polar orthorhombic (Pca21) HfO$_{2}$ with Sc on 12.5% of the cation sites and compensating vacancies on 3.12% of the O sites (stress-free, one quasi-random Hf28Sc4O62 cell) was studied in r2SCAN, where its mean static dielectric constant at fixed strain equals 21.8, its low-frequency dielectric constant along [100], the long axis, at constant strain equals 19.5, its ε$_{22}$(0), electronic plus ionic, at fixed strain equals 22.0 and its ε$_{33}$^S (static, polar axis c) equals 23.9.

rutile TiO$_{2}$ ((111) film at +1% biaxial strain, space group C2/c, the ideal rutile cell's axes a ≤ b, single domain at 0 K and fixed strain) was studied in r2SCAN+rVV10 with PBEsol's Born charges and ε∞ (remark: this method missed its lab check; its symmetry isn't settled; undoped rutile TiO2 comes out much too soft), where its ⟨ε$_{s}$⟩ equals 372, its static dielectric constant ε$_{s}$ normal to the film plane equals 315, its static dielectric constant along a equals 277, its ε$_{b}$(0) equals 277 and its static dielectric constant along c equals 560.

Within LDA, polar orthorhombic (Pca21) ZrO2 with Ti on 6.25% of the cation sites ((001) film at -2% biaxial strain, one quasi-random Zr30Ti2O64 cell) (remark: not checked against measurements) is found to have a mean static dielectric constant at fixed strain of 24.6, a clamped out-of-plane dielectric constant of the film (static) of 26.2, a ⟨ε$_{∞}$⟩ of 5.65, a low-frequency dielectric constant along [100], the long axis, at constant strain of 21.2, an ε$_{22}$(0), electronic plus ionic, at fixed strain of 26.3 and an ε$_{33}$^S (static, polar axis c) of 26.2.

(Al, F) co-doped rutile TiO$_{2}$ with 1 Al replacing Ti and 1 F replacing O in 8 formula units (lowest arrangement found, stress-free, space group Cm, the ideal rutile cell's axes a ≤ b, single domain at 0 K and fixed strain) was studied in PBEsol (remark: the same calculation in r2SCAN+rVV10 missed its lab check; the cell is polar, so this may be a frozen ferroelectric's response; undoped rutile TiO2 comes out much too soft), where its ⟨ε$_{s}$⟩ equals 112, its static dielectric constant along a equals 83.9, its ε$_{b}$(0) equals 83.9 and its static dielectric constant along c equals 169.

Within PBEsol, Hf$_{0.5}$Zr$_{0.5}$O$_{2}$ in the tetragonal P42/nmc structure with Y replacing 6.25% of the cations, charge-balanced by vacancies on 1.56% of the O sites (clamped to the polar phase's (111) plane at +2% biaxial strain, in its own lowest orientation, one quasi-random Hf15Zr15Y2O63 cell) (remark: the same calculation in r2SCAN+rVV10 missed its lab check; the tetragonal cell is distorted, and is tetragonal only on average) is found to have a mean static dielectric constant at fixed strain of 37.1, a static permittivity normal to the film at fixed strain, with its fourfold axis at about 55° to the film's normal of 28.0, a lowest principal low-frequency permittivity at constant strain, electronic plus ionic of 21.1, an intermediate principal static dielectric constant (strain-clamped) of 33.3 and a largest principal static dielectric constant at fixed strain of 56.9.

perovskite CaTiO$_{3}$:Al,Nb (1 Al_Ti + 1 Nb_Ti per 8 f.u.) (lowest arrangement found, stress-free, space group P-1, pseudocubic axes a ≤ b ≤ c, single domain at 0 K and fixed strain) was studied in r2SCAN+rVV10 with PBEsol's Born charges and ε∞ (remark: this method missed its lab check; functionals disagree over twofold along one direction; r2SCAN+rVV10 overestimates undoped CaTiO3's permittivity), where its ⟨ε$_{s}$⟩ equals 209, its static dielectric constant along a equals 181, its ε$_{b}$(0) equals 211 and its static dielectric constant along c equals 236.

Within r2SCAN, polar orthorhombic (Pca21) ZrO$_{2}$ with Sr on 3.12% of the cation sites and compensating vacancies on 1.56% of the O sites ((001) film at -1% biaxial strain, one quasi-random Zr31SrO63 cell) (remark: not checked against measurements) is found to have a mean static dielectric constant at fixed strain of 25.0, a clamped out-of-plane dielectric constant of the film (static) of 27.8, a ⟨ε$_{∞}$⟩ of 4.98, a low-frequency dielectric constant along [100], the long axis, at constant strain of 21.4, an ε$_{22}$(0), electronic plus ionic, at fixed strain of 25.7 and an ε$_{33}$^S (static, polar axis c) of 27.8.

polar orthorhombic HfO$_{2}$ (space group Pca2_1) with 6.25% of the cations replaced by Y and 6.25% by Nb (stress-free, one quasi-random Hf28Y2Nb2O64 cell) was studied in PBEsol, where its mean static dielectric constant at fixed strain equals 23.5, its low-frequency dielectric constant along [100], the long axis, at constant strain equals 21.0, its ε$_{22}$(0), electronic plus ionic, at fixed strain equals 26.2 and its ε$_{33}$^S (static, polar axis c) equals 23.5.

o-HfO$_{2}$ (Pca2₁, polar) ((111) film at +3% biaxial strain) was studied in PBEsol (remark: not checked against measurements), where its mean static dielectric constant at fixed strain equals 27.0, its clamped out-of-plane dielectric constant of the film (static) equals 24.2, its ⟨ε$_{∞}$⟩ equals 5.11, its low-frequency dielectric constant along [100], the long axis, at constant strain equals 21.8, its ε$_{22}$(0), electronic plus ionic, at fixed strain equals 30.1 and its ε$_{33}$^S (static, polar axis c) equals 29.1.

calcium- and tantalum-doped TiO$_{2}$ anatase (1 Ca and 2 Ta in place of titanium in 8 formula units) (lowest arrangement found, stress-free, space group P1, the ideal anatase cell's axes a ≤ b, single domain at 0 K and fixed strain) was studied in PBEsol (remark: the same calculation in r2SCAN+rVV10 missed its lab check; the cell is polar, so this may be a frozen ferroelectric's response), where its ⟨ε$_{s}$⟩ equals 39.2, its static dielectric constant along a equals 39.8, its ε$_{b}$(0) equals 54.3 and its static dielectric constant along c equals 23.3.

Within LDA, a (001) superlattice composed of the perovskites SrTiO$_{3}$ and CaZrO$_{3}$ (1 and 1 cation planes in turn, stress-free, space group Pc, pseudocubic axes a ≤ b, single domain at 0 K and fixed strain) (remark: the same calculation in r2SCAN+rVV10 missed its lab check; the cell is polar, so this may be a frozen ferroelectric's response; omits the quantum motion that keeps real SrTiO3 non-polar) is found to have a ⟨ε$_{s}$⟩ of 60.4, an out-of-plane static dielectric constant of 76.1, a static dielectric constant along a of 52.5, an ε$_{b}$(0) of 52.5 and a static dielectric constant along c of 76.2.

polar orthorhombic (Pca21) Hf0.5Zr0.5O2 with Cd on 9.38% of the cation sites and compensating vacancies on 4.69% of the O sites (stress-free, one quasi-random Zr15Hf14Cd3O61 cell) was studied in r2SCAN+rVV10 (remark: the polar phase is strongly distorted; a more distorted form of the stress-free polar phase is lower; linear only in small fields), where its mean static dielectric constant at fixed strain equals 28.5, its low-frequency dielectric constant along [100], the long axis, at constant strain equals 22.3, its ε$_{22}$(0), electronic plus ionic, at fixed strain equals 28.9 and its ε$_{33}$^S (static, polar axis c) equals 34.3.

cation-anion co-doped m-ZrO$_{2}$ (P21/c), Ga on 3.12% of cation sites, F on 1.56% of anion sites (stress-free, one quasi-random Zr31GaO63F cell) was studied in r2SCAN, where its mean static dielectric constant at fixed strain equals 19.8, its lowest principal low-frequency permittivity at constant strain, electronic plus ionic equals 16.4, its intermediate principal static dielectric constant (strain-clamped) equals 20.8 and its largest principal static dielectric constant at fixed strain equals 22.1.

Within HSE06, ZrO$_{2}$ in the tetragonal P42/nmc phase with 12.5% indium and 12.5% niobium substitution on the cation sublattice (stress-free, one quasi-random Zr24In4Nb4O64 cell) (remark: the same calculation in r2SCAN+rVV10 missed its lab check; the tetragonal cell is distorted, and is tetragonal only on average; functionals disagree widely) is found to have a mean static dielectric constant at fixed strain of 117.8, a lowest principal low-frequency permittivity at constant strain, electronic plus ionic of 18.4, an intermediate principal static dielectric constant (strain-clamped) of 60.9 and a largest principal static dielectric constant at fixed strain of 274.2.

Within LDA, Gd-doped, O-deficient anatase TiO$_{2}$ (2 Gd_Ti + 1 V_O in 8 f.u.) (lowest arrangement found, stress-free, space group P1, the ideal anatase cell's axes a ≤ b, single domain at 0 K and fixed strain) (remark: the same calculation in r2SCAN+rVV10 missed its lab check; the anatase cell is probably only metastable; the anatase cell is partly reconstructed) is found to have a ⟨ε$_{s}$⟩ of 25.8, a static dielectric constant along a of 24.5, an ε$_{b}$(0) of 27.2 and a static dielectric constant along c of 25.8.

tetragonal (P42/nmc) HfO2 with Y on 6.25% of the cation sites and compensating vacancies on 1.56% of the O sites (clamped to the polar phase's (001) plane at 0% biaxial strain, in its own lowest orientation, one quasi-random Hf30Y2O63 cell) was studied in r2SCAN+rVV10 (remark: this method missed its lab check; the tetragonal cell is distorted, and is tetragonal only on average; linear only in small fields), where its mean static dielectric constant at fixed strain equals 41.2, its strain-clamped static relative permittivity normal to the film, fourfold axis perpendicular to the film normal equals 48.0, its lowest principal low-frequency permittivity at constant strain, electronic plus ionic equals 21.0, its intermediate principal static dielectric constant (strain-clamped) equals 34.9 and its largest principal static dielectric constant at fixed strain equals 67.6.

the Ruddlesden-Popper phase Sr$_{2}$TiO$_{4}$ with 1 Pb substituted for Sr in a cell of 4 formula units (stress-free, space group Cm, the ideal Ruddlesden-Popper cell's axes a ≤ b, single domain at 0 K and fixed strain) was studied in LDA (remark: the same calculation in r2SCAN+rVV10 missed its lab check; the cell is polar, so this may be a frozen ferroelectric's response), where its ⟨ε$_{s}$⟩ equals 56.3, its static dielectric constant along a equals 79.0, its ε$_{b}$(0) equals 67.9 and its static dielectric constant along c equals 21.8.

Within PBEsol, polar orthorhombic (Pca21) ZrO2 with Cd on 9.38% of the cation sites and compensating vacancies on 4.69% of the O sites (stress-free, one quasi-random Zr29Cd3O61 cell) (remark: the polar phase is strongly distorted; linear only in small fields) is found to have a mean static dielectric constant at fixed strain of 33.3, a low-frequency dielectric constant along [100], the long axis, at constant strain of 26.0, an ε$_{22}$(0), electronic plus ionic, at fixed strain of 29.9 and an ε$_{33}$^S (static, polar axis c) of 44.0.

Y-doped, O-deficient anatase TiO$_{2}$ (2 Y_Ti + 1 V_O in 12 f.u.) (lowest arrangement found, stress-free, space group P1, the ideal anatase cell's axes a ≤ b, single domain at 0 K and fixed strain) was studied in PBEsol (remark: the same calculation in r2SCAN+rVV10 missed its lab check; the cell is polar, so this may be a frozen ferroelectric's response), where its ⟨ε$_{s}$⟩ equals 33.8, its static dielectric constant along a equals 50.1, its ε$_{b}$(0) equals 28.0 and its static dielectric constant along c equals 23.2.

tetragonal (P42/nmc) Hf0.5Zr0.5O2 with Co on 9.38% of the cation sites and compensating vacancies on 4.69% of the O sites (stress-free, one quasi-random Zr15Hf14Co3O61 cell) was studied in HSE06 (remark: the same calculation in r2SCAN+rVV10 missed its lab check; the tetragonal cell is distorted, and is tetragonal only on average), where its mean static dielectric constant at fixed strain equals 29.9, its lowest principal low-frequency permittivity at constant strain, electronic plus ionic equals 22.5, its intermediate principal static dielectric constant (strain-clamped) equals 28.8 and its largest principal static dielectric constant at fixed strain equals 38.3.

Within PBEsol, ZrO$_{2}$ in the tetragonal P42/nmc structure with Sc replacing 12.5% of the cations, charge-balanced by vacancies on 3.12% of the O sites (stress-free, one quasi-random Zr28Sc4O62 cell) (remark: the same calculation in r2SCAN+rVV10 missed its lab check) is found to have a mean static dielectric constant at fixed strain of 41.2, a lowest principal low-frequency permittivity at constant strain, electronic plus ionic of 22.7, an intermediate principal static dielectric constant (strain-clamped) of 46.4 and a largest principal static dielectric constant at fixed strain of 54.4.

monoclinic (P21/c) ZrO2 with Lu on 12.5% of the cation sites and Nb on 12.5% of the cation sites (stress-free, one quasi-random Zr24Lu4Nb4O64 cell) was studied in LDA, where its mean static dielectric constant at fixed strain equals 20.6, its lowest principal low-frequency permittivity at constant strain, electronic plus ionic equals 16.4, its intermediate principal static dielectric constant (strain-clamped) equals 21.6 and its largest principal static dielectric constant at fixed strain equals 23.7.

Within r2SCAN, Ce-substituted Pca2₁ ZrO$_{2}$, 6.25% of cation sites ((001) film at -2% biaxial strain, one quasi-random Zr30Ce2O64 cell) (remark: not checked against measurements) is found to have a mean static dielectric constant at fixed strain of 25.4, a clamped out-of-plane dielectric constant of the film (static) of 28.6, a ⟨ε$_{∞}$⟩ of 5.17, a low-frequency dielectric constant along [100], the long axis, at constant strain of 21.5, an ε$_{22}$(0), electronic plus ionic, at fixed strain of 26.0 and an ε$_{33}$^S (static, polar axis c) of 28.6.

Within HSE06, Ta-doped monoclinic ZrO$_{2}$ (P21/c) with 12.5% of cation sites doped and charge-compensating cation vacancies on 3.12% of cation sites (stress-free, one quasi-random Zr27Ta4O64 cell) is found to have a mean static dielectric constant at fixed strain of 20.2, a lowest principal low-frequency permittivity at constant strain, electronic plus ionic of 16.8, an intermediate principal static dielectric constant (strain-clamped) of 20.8 and a largest principal static dielectric constant at fixed strain of 22.9.

Within LDA, HfO$_{2}$ in the tetragonal P42/nmc structure with Gd replacing 6.25% of the cations, charge-balanced by vacancies on 1.56% of the O sites (clamped to the polar phase's (111) plane at 0% biaxial strain, in its own lowest orientation, one quasi-random Hf30Gd2O63 cell) (remark: the same calculation in r2SCAN+rVV10 missed its lab check; the tetragonal cell is distorted, and is tetragonal only on average) is found to have a mean static dielectric constant at fixed strain of 31.3, a static permittivity normal to the film at fixed strain, with its fourfold axis at about 55° to the film's normal of 29.2, a lowest principal low-frequency permittivity at constant strain, electronic plus ionic of 21.9, an intermediate principal static dielectric constant (strain-clamped) of 32.4 and a largest principal static dielectric constant at fixed strain of 39.7.

polar orthorhombic (Pca21) Hf0.5Zr0.5O2 with Y on 12.5% of the cation sites and compensating vacancies on 3.12% of the O sites ((111) film at -2% biaxial strain, one quasi-random Hf14Zr14Y4O62 cell) was studied in r2SCAN+rVV10 (remark: not checked against measurements), where its mean static dielectric constant at fixed strain equals 22.7, its clamped out-of-plane dielectric constant of the film (static) equals 23.6, its ⟨ε$_{∞}$⟩ equals 4.73, its low-frequency dielectric constant along [100], the long axis, at constant strain equals 19.6, its ε$_{22}$(0), electronic plus ionic, at fixed strain equals 23.0 and its ε$_{33}$^S (static, polar axis c) equals 25.6.

Within LDA, a coherent rutile TiO$_{2}$/SnO$_{2}$ multilayer with periodic (100) stacking (3 and 3 cation planes in turn, stress-free, space group P2, the ideal rutile cell's axes, single domain at 0 K and fixed strain) (remark: the same calculation in r2SCAN+rVV10 missed its lab check; the cell is polar, so this may be a frozen ferroelectric's response; undoped rutile TiO2 comes out much too soft) is found to have a ⟨ε$_{s}$⟩ of 36.2, an out-of-plane static dielectric constant of 21.3, a static dielectric constant along a of 21.3, an ε$_{b}$(0) of 38.1 and a static dielectric constant along c of 49.2.

Within r2SCAN+rVV10, polar orthorhombic (Pca21) HfO$_{2}$ with Ba on 3.12% of the cation sites and compensating vacancies on 1.56% of the O sites ((001) film at -3% biaxial strain, one quasi-random Hf31BaO63 cell) (remark: not checked against measurements) is found to have a mean static dielectric constant at fixed strain of 19.5, a clamped out-of-plane dielectric constant of the film (static) of 21.7, a ⟨ε$_{∞}$⟩ of 4.75, a low-frequency dielectric constant along [100], the long axis, at constant strain of 17.2, an ε$_{22}$(0), electronic plus ionic, at fixed strain of 19.4 and an ε$_{33}$^S (static, polar axis c) of 21.7.

Within PBEsol, P21/c-phase Hf$_{0.5}$Zr$_{0.5}$O$_{2}$ with 12.5% of cation sites Gd, 6.25% of cation sites Ce and 3.12% of O sites vacant to compensate charge (stress-free, one quasi-random Hf13Zr13Gd4Ce2O62 cell) is found to have a mean static dielectric constant at fixed strain of 20.3, a lowest principal low-frequency permittivity at constant strain, electronic plus ionic of 17.9, an intermediate principal static dielectric constant (strain-clamped) of 20.7 and a largest principal static dielectric constant at fixed strain of 22.2.

CaHfO$_{3}$ perovskite ((001) film at -1% biaxial strain, space group P21/m, pseudocubic axes a ≤ b, single domain at 0 K and fixed strain) was studied in r2SCAN+rVV10 with PBEsol's Born charges and ε∞ (remark: not checked against measurements), where its ⟨ε$_{s}$⟩ equals 25.6, its static dielectric constant ε$_{s}$ normal to the film plane equals 24.9, its static dielectric constant along a equals 20.7, its ε$_{b}$(0) equals 31.3 and its static dielectric constant along c equals 24.9.

Within LDA, rutile TiO$_{2}$ ((110) film strained 50% of the way to the lattice of WO2, space group Imma, the ideal rutile cell's axes a ≤ b, single domain at 0 K and fixed strain) (remark: the same calculation in r2SCAN+rVV10 missed its lab check; undoped rutile TiO2 comes out much too soft) is found to have a ⟨ε$_{s}$⟩ of 105, a static dielectric constant ε$_{s}$ normal to the film plane of 81.9, a static dielectric constant along a of 79.4, an ε$_{b}$(0) of 79.4 and a static dielectric constant along c of 156.

anatase TiO2 with 2 In for Ti and 2 Cl for O in 8 formula units (lowest arrangement found, stress-free, space group Cm, the ideal anatase cell's axes a ≤ b, single domain at 0 K and fixed strain) was studied in LDA (remark: the same calculation in r2SCAN+rVV10 missed its lab check; the anatase cell is probably only metastable), where its ⟨ε$_{s}$⟩ equals 16.7, its static dielectric constant along a equals 20.3, its ε$_{b}$(0) equals 13.7 and its static dielectric constant along c equals 16.2.